Crystal; Symmetry; Case; Method; Result
SrLa₂SnO₆; R3̄, No. 148; ε_[112̄0] = -3%, uniaxial; DFT-HSE06; computed minimum direct energy gap 5.948 eV
Na₂CaSiSe₄; I4̄2m, No. 121; -; N12; me* 0.23 m_0